Ti(CH3CH(CH3)O)3(CH3C(CH3)O) adsorbed on Si/Ti-terminated Ti5Si3(0001) was studied in rev-vdW-DF2 (remark: the program warned about an electronic state), where its nearest surface Si distance from adsorbate Ti equals 2.86 Å, its shortest adsorbate-surface Ti-Ti bond length equals 2.94 Å, its nearest surface Ti distance from adsorbate O equals 2.04 Å, its maximum C-C bond length within the adsorbate equals 1.53 Å, its longest Ti-O bond length in the adsorbate equals 2.12 Å and its longest C-O bond length in the adsorbate equals 1.51 Å.